Calculations on Cr4InNiS8 (space group F-43m) with r2SCAN yield an electron density of states mass of 2.1 m_e, an effective density of conduction states at 300 K of 7.8e+19 per cm³, a distance to the next conduction band of its spin of 0.04 eV, a hole mass of 4.7 m_e, a hole density of states mass of 7.3 m_e and an effective density of valence states at 300 K of 5e+20 per cm³.

Calculations on GaMo2O8Rb (space group P-3m1) with r2SCAN yield an electron density of states mass of 9.0 m_e, an effective density of conduction states at 300 K of 6.8e+20 per cm³, a distance to the next conduction band of 0.07 eV, a hole mass of 3.7 m_e, a hole density of states mass of 7.5 m_e and an effective density of valence states at 300 K of 5.2e+20 per cm³.

Calculations on NaMgPSO3·9H2O (space group P21) with r²SCAN+rVV10 yield an electron density of states mass of 0.49 m_e, an effective density of conduction states at 300 K of 8.6e+18 per cm³, a distance to the next conduction band of 0.91 eV, a hole mass of 7.4 m_e, a hole density of states mass of 8.6 m_e and an effective density of valence states at 300 K of 6.4e+20 per cm³.

Calculations on C14H15NO (space group Pc) with r²SCAN+rVV10 yield an electron density of states mass of 2.8 m_e, an effective density of conduction states at 300 K of 1.2e+20 per cm³, a distance to the next conduction band of 0.04 eV, a hole mass of 6.5 m_e, a hole density of states mass of 4.8 m_e and an effective density of valence states at 300 K of 2.6e+20 per cm³.

Calculations on F4HKOTe (space group P21) with r2SCAN yield an electron density of states mass of 1.8 m_e, an effective density of conduction states at 300 K of 5.8e+19 per cm³, a distance to the next conduction band of 0.37 eV, a hole mass of 9.5 m_e, a hole density of states mass of 18 m_e and an effective density of valence states at 300 K of 1.9e+21 per cm³.

With r2SCAN, we obtain for Ag7ClF2S2 (space group Imm2) an electron density of states mass of 0.37 m_e, an effective density of conduction states at 300 K of 5.6e+18 per cm³, a distance to the next conduction band of 1.16 eV, a hole mass of 1.7 m_e, a hole density of states mass of 2.5 m_e and an effective density of valence states at 300 K of 9.7e+19 per cm³.

Calculations on C42H18F8O4 (space group P-1) with r²SCAN+rVV10 yield an electron density of states mass of 5.3 m_e, an effective density of conduction states at 300 K of 3e+20 per cm³, a distance to the next conduction band of 0.07 eV, a hole density of states mass of 17 m_e, an effective density of valence states at 300 K of 1.7e+21 per cm³ and a distance to the next valence band of 0.51 eV.

Calculations on Br4V (space group P-42m) with r²SCAN+U+rVV10 yield an electron density of states mass of 4.1 m_e, an effective density of conduction states at 300 K of 2.1e+20 per cm³, a distance to the next conduction band of its spin of 0.76 eV, a hole mass of 4.6 m_e, a hole density of states mass of 4.2 m_e and an effective density of valence states at 300 K of 2.2e+20 per cm³.